DFT results

SrCu2O3 (space group Cmmm), at 5 GPa / r²SCAN / mean density of states in a window of roughly ±0.4 eV centred on E_F: 0.293 states/eV per atom / highest zone-center phonon frequency of the computed cell: 635.4 cm^-1
CoCu4 (space group C2/m) / r²SCAN / mean density of states in a window of roughly ±0.4 eV centred on E_F: 0.407 states/eV per atom / electron spin polarization in an energy window around E_F: -32.81 % / largest local spin magnetic moment μ_spin: 1.948 Bohr magnetons
ordered Hf0.5Ti1.5N (space group Imma) / GGA-PBEsol / mean density of states in a window of roughly ±0.4 eV centred on E_F: 0.496 states/eV per atom / highest zone-center phonon frequency of the computed cell: 644.4 cm^-1 / Ti2N–Hf2N mixing energy (P42/mnm endmembers as reference): 25.03 meV atom⁻¹
NbPd2 (space group Fmmm) / SOGGA / mean density of states in a window of roughly ±0.4 eV centred on E_F: 0.657 states/eV per atom
La5ScIn2N2 (space group I4/mmm) / HISS / mean density of states in a window of roughly ±0.4 eV centred on E_F: 0.383 states/eV per atom / shear modulus (VRH average): 51.40 GPa / Hill Young's modulus E_H: 126.4 GPa / highest zone-center phonon frequency of the computed cell: 430.9 cm^-1 / Poisson's ratio (Hill): 0.229 / longitudinal sound speed in the polycrystalline material: 4.747 km/s
TiAgGa (space group Amm2) / r²SCAN+SOC / mean density of states in a window of roughly ±0.4 eV centred on E_F: 0.690 states/eV per atom
In5AlN3P3 (space group P3m1), shear strain of +5.4% between the [0001] and [1-100] directions / r²SCAN / mean density of states in a window of roughly ±0.4 eV centred on E_F: 0.053 states/eV per atom / strain energy: 5.717 meV atom⁻¹ / tangential stress: 1.738 GPa
RuPt2 (space group Cmcm) / r²SCAN / mean density of states in a window of roughly ±0.4 eV centred on E_F: 1.415 states/eV per atom / free-carrier plasma energy averaged over all directions: 5.134 eV / direction-averaged ρλ: 6.555 10⁻¹⁶ Ω m²
FeCo5Te6 (space group R-3) / r²SCAN / mean density of states in a window of roughly ±0.4 eV centred on E_F: 0.802 states/eV per atom / highest zone-center phonon frequency of the computed cell: 229.5 cm^-1 / CoTe–FeTe mixing energy (P63/mmc endmembers as reference): 42.73 meV atom⁻¹
D022 NbAl3 (space group I4/mmm) / r²SCAN / mean density of states in a window of roughly ±0.4 eV centred on E_F: 0.160 states/eV per atom / highest zone-center phonon frequency of the computed cell: 385.1 cm^-1
NbReMo2Se8 (space group Pmm2), +3% biaxial strain in the (010) plane, other dimensions held / DFT-LDA / mean density of states in a window of roughly ±0.4 eV centred on E_F: 0.442 states/eV per atom
NbPdGa (space group Fmm2) / rev-vdW-DF2 / mean density of states in a window of roughly ±0.4 eV centred on E_F: 0.419 states/eV per atom
Sn2Si3Se6 (space group C2) / rVV10 / mean density of states in a window of roughly ±0.4 eV centred on E_F: 0.316 states/eV per atom
BaMg2AuAg (space group Fmm2) / HSE / mean density of states in a window of roughly ±0.4 eV centred on E_F: 0.462 states/eV per atom
AgCr4NiTe8 (space group F-43m) / r²SCAN (remark: doubtful) / mean density of states in a window of roughly ±0.4 eV centred on E_F: 0.409 states/eV per atom / electron spin polarization in an energy window around E_F: 36.31 % / largest local spin magnetic moment μ_spin: 3.231 Bohr magnetons
La3Y3Al2C2 (space group Fmmm) / r²SCAN / mean density of states in a window of roughly ±0.4 eV centred on E_F: 0.526 states/eV per atom